First-principles data

We ran r²SCAN on Ta2CoSi2 (space group C2/m, #12) and found that its E_form is -0.6 eV atom⁻¹.